Computed values

According to DD-PBE0 on HSE06 geometries, the Ga<sub>Zn</sub>–V<sub>Zn</sub> center in zincite (zinc(II) oxide) (charge +1, spin 1, about Cs symmetry, nucleus: O with 4 Zn at 1.95 to 1.99 Å, 3.02 Å from the atom with the most spin, mean of 2 alike) has an isotropic hyperfine parameter a for ¹⁷O of -2.12 MHz, an anisotropic ¹⁷O hyperfine coupling constant b (A∥ = a + 2b) of -3.28 MHz, an eQV_zz/h at the ¹⁷O nucleus of -0.70 MHz and a net spin within the atom's Voronoi cell of 0.035 electrons.